Calculated properties

zinc-blende InP [F-43m], Sr on In's site, charge -1, no free-carrier scattering, 1e20 defects/cm³ | HSE06 (partly with r2SCAN force constants) + T-matrix and Boltzmann transport (remark: the same calculation in r2SCAN missed its lab check on dopants that give free carriers) | κL (300 K, defect mass perturbation only): 60.5 W/(m K)
amorphous In-Ga-Zn oxide (In:Ga:Zn = 1:1:2), O atom (neighbours Ga at 1.91 Å (which has 3 O), Zn at 2.11 Å (4 O), In at 2.12 Å (5 O), In at 2.31 Å (6 O); 2.36 Å from the defect) at an O vacancy (charge 0; the missing O was bonded to 1 In, 1 Ga and 1 Zn; nearest metals Ga at 1.4 Å, In at 1.8 Å, Zn at 2.4 Å, Zn at 3.2 Å and Zn at 3.3 Å), 1 eV broadening, energy scale calibrated to ZnO's measured peak | r2SCAN with half a core hole (remark: not checked against measurements; a learned potential made the glass) | absolute height of the 1st of 4 peaks in the oxygen K-edge absorption spectrum: 0.77 Mb | absolute height of the 2nd of 4 peaks in the oxygen K-edge absorption spectrum: 1.09 Mb | photoabsorption cross-section σ at the 3rd of 4 O K-edge peaks: 1.05 Mb | O K-edge NEXAFS peak height (absolute cross section, 4th of 4 peaks): 0.44 Mb
Ru(10-11) substrate under thermal ALD of Ru (Ru(dmpd)2 dose, then O3, then H2), doses: 10 Pa for 2 s then 100 Pa for 10 s then 100 Pa for 10 s, with 5 s purges, dmpd: 2,4-dimethylpentadienyl | a mean-field microkinetic model on r2SCAN+rVV10//rev-vdW-DF2 (worse than guessing on published processes) (remark: this model missed its lab check; the model has no sink for the precursor's carbon, so any that stays limits growth; saturation is unsure, as dense layers rebuild the surface; near this end, the cycles swing, perhaps falsely, and their mean is taken) | T_low of the atomic layer deposition window, scanned from 50 to 400 °C: 100 °C
wurtzite AlN, Ca_Al–H_i complex, spin-polarized, total moment 0 μB at charge state 0 and 1 μB at charge state -1, not the lowest-energy structure but a metastable one at charge state -1 | DD-r2SCAN (remark: one charge is never the lowest (negative U); one vibration describes it poorly; such barriers missed their lab check, and real ones can be far lower) | height of the crossing point above the initial-state minimum in the configuration coordinate diagram, electron capture at q = 0: 0.36 eV
ScAl [Pm-3m], Ge solute, rich limits from the elemental reference phases or the onset of spontaneous vacancy formation, neglecting secondary compound phases | r²SCAN (remark: this method missed its lab check; this route is in doubt) | activation energy for Sc-vacancy-mediated diffusion at equilibrium under Sc-rich conditions, referenced to the most stable site: 4.59 eV | equilibrium Ea for Al-vacancy-assisted diffusion from the ground-state site, Sc-rich: 2.91 eV | equilibrium Ea for Sc-vacancy-assisted diffusion from the ground-state site, Al-rich: 1.64 eV | activation energy for Al-vacancy-mediated diffusion at equilibrium under Al-rich conditions, referenced to the most stable site: 3.89 eV
gas-phase HI activation by MoI4 through oxidative addition to yield MoHI5 | ωB97X-D3(BJ) | q(Mo) (Hirshfeld, product): 0.35 e
non-crystalline In-Ga oxide of metal composition In:Ga = 1:5, Ga atom (bonded to 4 O; 3.62 Å from the defect) at interstitial H (charge -1; as a hydroxyl; nearest metals Ga at 2.5 Å, Ga at 2.6 Å, Ga at 2.8 Å, Ga at 3.0 Å and Ga at 3.2 Å) | HSE06 on r2SCAN geometries (remark: such values missed their lab check; a learned potential made the glass; metals trap two of the electrons, and in HSE06 such forms are almost never as stable as charge +1; includes a lasting rearrangement of the glass) | quadrupole interaction constant C_Q of the ⁷¹Ga nucleus: -20.3 MHz
monoclinic Ga2O3, Ca_Ga–Ga_i complex, charge +1, spin 1/2, on the Ga site with 6 O at a mean 2.00 Å, about C1 symmetry, nucleus: Ga with 4 O at 1.82 to 2.12 Å and 1 Ga at 2.47 Å, part of the defect and with the most spin | DD-PBE0 on HSE06 geometries (remark: this charge is never the stable one) | CQ(⁶⁹Ga): -17.3 MHz | spin density integrated over the atom's Voronoi cell: 0.284 electrons
thermal ALD of Pt on Pt(111) from Pt(CH3)2(cod), then chd, doses: 10 Pa for 2 s then 100 Pa for 10 s, with 5 s purges, chd: 1,3-cyclohexadiene, cod: 1,5-cyclooctadiene | a mean-field microkinetic model on optB88-vdW//rev-vdW-DF2 (worse than guessing on published processes) (remark: this model missed its lab check; the precursor already loosens a ligand as it lands; the model has no sink for the precursor's carbon, so any that stays limits growth; no growth of Pt, with solid C favoured; that may be false, as this functional puts deposition too far uphill) | net per-cycle Pt growth at 100 °C: 0.00 atoms/nm² | net per-cycle Pt growth at 200 °C: 0.00 atoms/nm² | net per-cycle Pt growth at 300 °C: 0.00 atoms/nm² | net per-cycle Pt growth at 400 °C: 0.00 atoms/nm²
baddeleyite (ZrO2), Ga_Zr–La_Zr complex, charge -1, spin 1/2, about C1 symmetry, nucleus: O with 3 Zr at 2.06 to 2.14 Å, 2.71 Å from the atom with the most spin | HSE (remark: this charge is never the stable one) | ¹⁷O A_iso: -4.74 MHz | anisotropic part b of the ¹⁷O hyperfine interaction (A∥ = a_iso + 2b): -3.35 MHz | ¹⁷O quadrupole coupling constant: -0.58 MHz | η_EFG: 0.54 | spin density integrated over the atom's Voronoi cell: 0.018 electrons | PAW-sphere s spin population of the atom: 0.001 electrons
Si(100)-(2×1), with one H on each dimer atom, band of the symmetric N-C stretch of CH2 bonded to C and N (mixed with the antisymmetric Hf-N stretch of N bonded to two C and Hf; skeletal bend at N bonded to two C and Hf; the lower in wavenumber of 2 such; one mode per cell) at the reacting site after the step Si-H* + Hf(NEt2)4 → Si-Hf(NEt2)3* + HNEt2, 1.2 nm² cell | GGA-PBEsol (remark: not checked against measurements; the product may have lower forms) | infrared intensity per cell for polarization perpendicular to the surface: 1.3 km/mol
ferroelectric Pca21-phase ZrO2 with uncompensated V_O (1.56% of O sites), film normal (111), 0% biaxial strain, Zr32O63 supercell, collective polarization reversal through the tetragonal phase | GGA-PBEsol (remark: not checked against measurements) | polarization switching barrier: 41.7 meV per formula unit | E_reversed − E_initial (dopants fixed in place): 0.1 meV per formula unit | spontaneous polarization Ps (half the switched charge along c): 55.4 μC/cm2